DFT results

At the DFT-PBEsol level, ordered Cs₀.₅Rb₁.₅Cd₂OSe₂ (P1) shows a formation energy of -1.01 eV per atom.
At the WC level, In5Ga3As8 (Pm) (remark: doubtful: it includes the strain energy of another functional's geometry) shows a formation energy of -0.22 eV per atom.
At the vdW-DF2 level, BaO6 (C2/c) (remark: doubtful: it includes the strain energy of another functional's geometry) shows a formation energy of -0.94 eV per atom.
At the rev-vdW-DF2 level, V₂S₅ (P2₁/m) shows a formation energy of -0.69 eV per atom.